Computed values

Within rev-vdW-DF2, Mo(cyclo[CCHCHCHCHCH])(CO)3 adsorbed on Mo(110) precovered with 11.4 O per nm² (1.75 nm² cell) (remark: the layer has a lower arrangement that the search missed) is found to have a shortest bond between an Mo atom of the adsorbate and an Mo atom of the surface of 2.72 Å, a d_min(C–Mo), adsorbate C to surface Mo of 2.39 Å, a maximum Mo–C bond distance in the adsorbate of 2.40 Å, a d_max(C-C) within the adsorbate of 1.43 Å and a maximum C–O bond distance in the adsorbate of 1.16 Å.